First-principles data

compound, symmetry, system, theory, result
cubic InTe, Fm3̄m, at 3 GPa, WC+SOC, density of states within about 0.2 eV of the Fermi level 0.438 states/eV per atom; mean Fermi velocity 10.50 10⁵ m/s
hexagonal LuPdGe, P6₃mc, -, MACE-MPA-0 (machine-learned potential), shear modulus (Hill average) 38.97 GPa; Young's modulus (Hill average) 104.8 GPa; elastic constant C11 188.3 GPa; elastic constant C12 120.6 GPa; elastic constant C13 77.63 GPa; elastic constant C33 127.1 GPa